{"formula": "N_O defect in a-In-Ga-O (In/Ga = 1/1)", "case": "O site, original bond lengths 1.83 Å (Ga), 2.09 Å (In), 2.10 Å (In)", "xc": "DD-PBE0", "remark": "a learned potential made the glass; not checked against measurements, and a related check on crystals missed; one site in one model", "reaction energy E_r for occupying the vacant O site from ½N2 (charge state going from 0 to -1, electron chemical potential at the CBM, negative if downhill) [eV]": -0.11, "reaction energy E_r for occupying the vacant O site from ½N2 (charge state going from +2 to -1, electron chemical potential at the CBM, negative if downhill) [eV]": -0.28}
{"formula": "cyclo[C(CHCH)CCCHCHCH](ads) + O(ads) → cyclo[C(CHC)CCCHCHCH](ads) + OH(ads) on Mo(321)", "xc": "harmonic transition-state theory on RPBE//rev-vdW-DF2", "log10 k_fwd (s⁻¹ per site, unit coverages) at 200 °C": 2.3, "log10 k_fwd (s⁻¹ per site, unit coverages) at 300 °C": 4.2, "log10 k_fwd (s⁻¹ per site, unit coverages) at 400 °C": 5.5, "log10 of the reverse rate constant in s⁻¹ at 300 °C, per site at unit coverages": 5.0}
{"formula": "clean NiSi(010) (Pnma setting, b the shortest axis)", "case": "HfCl4 adsorbed on a full inhibitor layer of butanethiol (bound by BuSH → C4H9S* + H*; 4.4 per nm²), simulation cell cross-section 1.13 nm²", "xc": "transition-state theory on optB88-vdW//r2SCAN+rVV10", "remark": "not checked against measurements; the slab has a lower form; with estimated vibrations", "Arrhenius activation energy E_a,des for desorption of the intact molecule, T = 250 °C [eV]": 0.69, "log10 k_des (k_des in s⁻¹) for desorption of the intact molecule at 150 °C": 8.3, "log10 k_des (k_des in s⁻¹) for desorption of the intact molecule at 250 °C": 9.9, "log10 k_des (k_des in s⁻¹) for desorption of the intact molecule at 350 °C": 10.9}
{"formula": "zircon-type HfSiO4", "case": "Si monovacancy (V_Si), total spin moment of 1 μB in the -1 charge state and 2 μB in the -2 charge state, with a metastable structure in the -2 charge state", "xc": "HSE06 hybrid DFT", "remark": "one charge is never the lowest (negative U); a lower electronic state was found; such values missed their lab check", "E(q = -1, R_eq of q = -2) − E(q = -1, R_eq of q = -1) [eV]": 1.16, "HR factor, q = -1, starting at the q = -2 geometry": 40, "effective harmonic phonon energy of the q = -1 potential energy curve in the -1/-2 configuration coordinate diagram [meV]": 23, "E(q = -2, R_eq of q = -1) − E(q = -2, R_eq of q = -2) [eV]": 1.01, "HR factor, q = -2, starting at the q = -1 geometry": 37, "effective harmonic phonon energy of the q = -2 potential energy curve in the -1/-2 configuration coordinate diagram [meV]": 21}
{"formula": "clean Pt(111) vs. amorphous SiO2 with 4.1 OH/nm²", "case": "initial uptake of dicarbonyl(methylcyclopentadienyl)(nitrosyl)molybdenum with no inhibitor, precursor pressure at the surface 10 Pa", "xc": "transition-state theory on optB88-vdW//r2SCAN+rVV10 (no better than guessing on published processes)", "remark": "r2SCAN+rVV10 missed its lab check on sticking probabilities; first steps on ideal surfaces, not a film's selectivity; one patch of a glass that a learned potential made; the slab has a lower form; this approach missed its lab check on selectivity; uptake on Pt(111) may be too high", "log10 uptake rate on Pt(111) minus log10 uptake rate on SiO2 at 250 °C": 9.9, "log10 uptake rate on Pt(111) minus log10 uptake rate on SiO2 at 350 °C": 9.1}
{"formula": "B2 TlMg", "sg": "Pm-3m", "case": "r2SCAN lattice parameters and atomic positions", "xc": "HSE06 hybrid DFT", "product of bulk resistivity and electron mean free path, ρ₀λ, for constant mean free path [×10⁻¹⁶ Ω m²]": 8.63}
{"formula": "F atom loss from gaseous FeF(CO)3 to form Fe(CO)3", "xc": "B2GP-PLYP-D3(BJ)//ωB97X-D3(BJ)", "remark": "not checked against measurements; a ground state's spin is unsure; spin-contaminated", "bond dissociation energy (BDE) at 0 K [eV]": 3.90}
{"formula": "AlN", "case": "interstitial Au atom (Au_i), at the lowest point of the migration energy curve", "xc": "HSE06 hybrid DFT", "remark": "a rival form or path lies close; not checked against measurements", "lowest principal value of the force dipole tensor at defect charge q = -1, Fermi level at the top of the valence band (positive when it dilates the crystal) [eV]": 26.0, "elastic dipole P_mid (intermediate eigenvalue, positive for outward expansion of the crystal), charge -1, E_F = VBM [eV]": 30.8, "largest principal value of the elastic dipole tensor in charge state -1 with the Fermi level at the VBM (positive for lattice expansion) [eV]": 38.9}
{"formula": "Ir(111) with a quarter monolayer of O adsorbed at fcc hollows in a (2×2) pattern", "case": "surface O atom (bonded to 3 Ir, and to Si of the adsorbate; 0.2 Å above the adsorbate-free surface's top heavy atom) beside intact adsorbed SiH2I2, adsorbed at an areal density of 0.98/nm²", "xc": "r2SCAN+rVV10", "remark": "at best metastable, as a reacted form is lower", "min. O-Ir bond distance [Å]": 2.12, "length of the longest oxygen–iridium bond [Å]": 2.17, "substrate–adsorbate bond distance d(O–Si) [Å]": 1.81}
{"formula": "TiSi2", "sg": "Fddd", "case": "La incorporated on the Ti sublattice (La_Ti)", "xc": "r2SCAN meta-GGA", "QTAIM atomic charge q(La) [e]": 1.05, "La site moment, m(La) [Bohr magnetons]": 0.0, "relaxation volume [Å³]": 25.8, "d_min(La-Si) [Å]": 2.75, "d_min(La-Ti) [Å]": 3.11}
{"formula": "gaseous NbH3⁻", "case": "quartet, anion of: niobium trihydride", "xc": "ωB97X-D3(BJ)", "harmonic vibrational frequency of mode 1 of 6 (ascending order) [1/cm]": 376, "harmonic vibrational frequency of mode 2 of 6 (ascending order) [1/cm]": 507, "harmonic vibrational frequency of mode 3 of 6 (ascending order) [1/cm]": 508, "harmonic vibrational frequency of mode 4 of 6 (ascending order) [1/cm]": 1438, "harmonic vibrational frequency of mode 5 of 6 (ascending order) [1/cm]": 1438, "harmonic vibrational frequency of mode 6 of 6 (ascending order) [1/cm]": 1497}
{"formula": "one Cr atom on free-standing monolayer 1H-WSe2 with one Se vacancy in the upper face", "xc": "HSE06+rVV10 on r2SCAN+rVV10 geometries", "remark": "not checked against measurements; assumes that the spin changes freely", "penetration barrier from above, relative to the landing site [eV]": 3.77, "E_b(bottom→top) through the sheet, referenced to the landing site [eV]": 2.15}
{"formula": "gas-phase dissociation Rh(hfac)(CO) → Rh(hfac) + CO", "case": "hfac: hexafluoroacetylacetonato", "xc": "PBE0-D3(BJ)//ωB97X-D3(BJ)", "remark": "not checked against measurements; a ground state's spin is unsure", "bond dissociation energy (BDE) at 0 K [eV]": 2.22}
{"formula": "supported Rh_3 cluster on NH2- and NH-covered β-Si3N4(10-10) (4.5 and 4.5 per nm², respectively)", "case": "no chemical reaction with the support", "xc": "GGA-PBEsol", "remark": "the same calculation in r2SCAN+rVV10 missed its lab check; may include a change of the surface itself; the flat form isn't level", "energy of the heaped or upright form less the flat-lying form [eV]": 0.29}
{"formula": "ZrCl4/monolayer MoS2, freestanding", "case": "undissociated, 0.72 molecules/nm²", "xc": "RPBE-D3//r2SCAN+rVV10", "remark": "not checked against measurements", "E_ads (negative for stable adsorption) [eV]": -0.49}
{"formula": "InAs", "case": "Sn incorporated on the As sublattice (Sn_As), charge state -1, free-carrier scattering neglected, defect concentration 1 × 10²⁰ cm⁻³, T = 300 K, RTA", "xc": "r2SCAN + T-matrix and Boltzmann transport", "remark": "this method missed its lab check on dopants that give free carriers; the defect's scattering is probably a little low; the host's gap nearly or wholly closes in this functional", "phonon frequency at 50% thermal conductivity accumulation [THz]": 0.97, "Λ_ph at 50% cumulative κ_ph [nm]": 360}
{"formula": "amorphous mixed oxide of indium, gallium and zinc in the atomic proportions 1:3:6", "case": "Zn atom (bonded to 3 O; to 4 O without the defect; 1.78 Å from the defect) at an O vacancy (charge 0; the missing O was bonded to 1 In, 2 Ga and 1 Zn; nearest metals Ga at 1.6 Å, Ga at 1.7 Å, Zn at 1.8 Å, In at 2.8 Å and Ga at 3.2 Å)", "xc": "r2SCAN meta-GGA", "remark": "such values missed their lab check; a learned potential made the glass", "⁶⁷Zn quadrupole coupling constant (C_Q) [MHz]": 23.1, "η_Q": 0.41}
{"formula": "single-atom F adsorbate on free-standing puckered SnS monolayer", "xc": "rev-vdW-DF2", "remark": "one charge is never the lowest in HSE06 (negative U); such values missed their lab check", "(+1/0) charge transition level above the VBM [eV]": 0.55, "(+1/0) charge transition level below the CBM [eV]": 0.96, "(+1/0) charge transition level relative to the vacuum level [eV]": -4.24, "(0/-1) charge transition level above the VBM [eV]": 0.41, "(0/-1) charge transition level below the CBM [eV]": 1.09, "(0/-1) charge transition level relative to the vacuum level [eV]": -4.38}
{"formula": "hydroxylated α-cristobalite SiO2(101) with 4.9 single silanols per nm²", "case": "reaction O-Mo(NMe2)3* → O-Mo(NMe2)(NMeCH2)* + HNMe2 (hydrogen transfer between ligands; following O-H* + Mo(NMe2)4 → O-Mo(NMe2)3* + HNMe2; the grafted Mo is bonded to one O of the surface), periodic surface cell, 1.63 nm²", "xc": "r2SCAN+rVV10", "Mo-C bond length of the newly formed bond in the product [Å]": 2.11}
{"formula": "thermal ALD of RuAl on Al-terminated RuAl(100) from [RuCl2(CO)3]2, then AlCl3, then H2", "case": "doses: 10 Pa for 2 s then 100 Pa for 10 s then 100 Pa for 10 s, with 5 s purges", "xc": "a mean-field microkinetic model on rev-vdW-DF2 (worse than guessing on published processes)", "remark": "this model missed its lab check; growth from the precursor alone may be false; the model has no sink for the precursor's carbon, so any that stays limits growth; self-limited growth, off the film's composition", "net Al growth per cycle at 400 °C [atoms/nm²]": 0.00, "net Ru growth per cycle at 400 °C [atoms/nm²]": 0.53}
{"formula": "the aqueous equilibrium [WO2(OH)2(H2O)2] ⇌ [WO3(OH)]⁻ + 2 H2O + H⁺", "xc": "ωB97M-V/SMD//B3LYP-D4 with 12 explicit outer waters", "remark": "this method missed its lab check; the method's mean absolute error on like measurements is 1.6 log units", "negative base-10 logarithm of the acid dissociation constant at 25 °C": 4.8, "Δ_rG° at 25 °C [kJ/mol]": 27.5}
{"formula": "bare Rh(111)", "case": "reaction H2 → H* + H*, 0.99 nm² cell", "xc": "r2SCAN+rVV10", "remark": "not checked against measurements; r2SCAN+rVV10's magnetism here may be an artefact", "reaction energy before product desorption, relative to the separated reactants [eV]": -1.24}
{"formula": "dissociative electron ionisation of isolated Mo(OAc)3 (products: Mo(OAc)2, rearranged OAc⁺, 2 e⁻)", "xc": "r2SCAN-D4//ωB97X-D3(BJ)", "remark": "not checked against measurements", "0 K thermochemical limit for the reaction [eV]": 11.99}
{"formula": "gas-phase dissociative ionization e⁻ + n-C3F7OCH3 → CF3CF2CF2OCH2 + H⁺ + 2 e⁻", "case": "parent molecule: heptafluoropropyl methyl ether", "xc": "ωB97M-V//ωB97X-D3(BJ)", "0 K thermochemical limit for the reaction [eV]": 17.73}
{"formula": "wurtzite AlN with B on 16.7% of the cation sites and Lu on 16.7% of the cation sites", "case": "stress-free, one quasi-random Al32B8Lu8N48 cell, single domain", "xc": "GGA-PBEsol", "remark": "the same calculation in r2SCAN+rVV10 missed its lab check", "piezoelectric charge coefficient (d33) [pm/V]": 10.2, "piezoelectric charge coefficient (d31) [pm/V]": -4.5, "piezoelectric charge coefficient (d15) [pm/V]": -2.7, "d33,f of a substrate-clamped film along the c axis [pm/V]": 6.05}
{"formula": "amorphous In-Ga-Zn oxide (In:Ga:Zn = 3:1:2)", "case": "In atom (bonded to 6 O; 2.71 Å from the defect) at interstitial H (charge -1; as a hydroxyl; nearest metals Zn at 2.2 Å, In at 2.5 Å, In at 2.7 Å, Ga at 3.3 Å and Ga at 3.3 Å)", "xc": "r2SCAN meta-GGA", "remark": "such values missed their lab check, which had only other elements; a learned potential made the glass; the structure isn't a minimum in HSE06; it may ionize in a larger cell; metals trap two of the electrons, and in HSE06 such forms are almost never as stable as charge +1; includes a lasting rearrangement of the glass", "¹¹⁵In quadrupolar coupling constant C_Q [MHz]": -211, "η_Q": 0.36}
{"formula": "surface-bound SiBr3 on (210)-oriented TiSi (silicon termination, axial lengths b < c < a)", "xc": "rev-vdW-DF2", "remark": "some starts fell apart, so it may be short-lived", "adsorbate net charge from Bader charge analysis [e]": -0.75, "ΔΦ upon adsorption (1 adsorbate per 0.97 nm²) [eV]": 0.47, "top harmonic vibrational frequency of the adsorbed species [1/cm]": 392}
{"formula": "bare Ru(0001) slab", "case": "C atom (bonded to 3 H and C; one of 4 alike) of intact adsorbed SiH3(NiPr2), adsorbed at an areal density of 0.99/nm²", "xc": "r2SCAN+rVV10", "remark": "at best metastable, as a reacted form is lower", "min. C-H bond distance [Å]": 1.09, "length of the longest carbon–hydrogen bond [Å]": 1.10, "r(C-C) [Å]": 1.52, "z − z(top heavy atom of the adsorbate-free surface) [Å]": 3.2}
{"formula": "reaction Ta(N(CH3)2)2* + H* → Ta(N(CH3)2)* + HN(CH3)2* on Al-terminated Al3Ta(110)", "xc": "rev-vdW-DF2", "remark": "this method missed its lab check; the saddle is only one stage's, and another may be higher; DFT didn't follow the whole path", "energy barrier measured from the isolated adsorbed reactants [eV]": 1.22}
{"formula": "low-density non-crystalline InGaZnO4 (mass density 5.24 g/cm³)", "case": "Ga atom (neighbours O at 1.91, 1.92, 1.95 and 2.12 Å; H at 1.57 Å; nearest metal Zn at 2.89 Å; 1.57 Å from the defect) at an O vacancy holding one H (charge -1; as H on metal; the missing O was bonded to 2 Ga and 1 Zn; nearest metals Zn at 1.5 Å, Ga at 1.7 Å, Ga at 2.1 Å, In at 3.3 Å and In at 3.8 Å)", "xc": "LAK ΔSCF on r2SCAN geometries", "remark": "not checked against measurements; a learned potential made the glass; metals trap two of the electrons, and in HSE06 such forms are almost never as stable as charge +1; without the cell's charged background, about 0.2 eV higher per unit of positive charge", "core-electron binding energy shift ΔCEBE of Ga 2p from the Ga mean in the defect-free film [eV]": -0.34}
{"formula": "gaseous Ga(OH)3⁺", "case": "doublet, cation of: trihydroxogallium", "xc": "ωB97X-D3(BJ)", "Ga partial atomic charge (Hirshfeld) [e]": 0.93, "lowest Hirshfeld charge on a single hydroxo ligand [e]": -0.08, "maximum Hirshfeld group charge q(OH) of an individual hydroxo ligand [e]": 0.09, "Hirshfeld spin population ρ_spin(Ga)": 0.00, "lowest integrated spin density on one hydroxyl ligand (Hirshfeld partitioning)": 0.00, "max. Hirshfeld spin on one OH ligand": 0.53}
{"formula": "bare Pt(111)", "case": "reaction SiMe3(NMe2) → C5H14NSi* + H* (by C-H scission; SiMe3(NMe2) = (dimethylamino)trimethylsilane), 1.07 nm² cell", "xc": "optB88-vdW//r2SCAN+rVV10", "remark": "r2SCAN+rVV10 missed its lab check on barriers; its electronic state is in doubt", "reaction barrier from the adsorbed state [eV]": 0.73, "ΔE_TS (vs. separated reactants) [eV]": -0.58}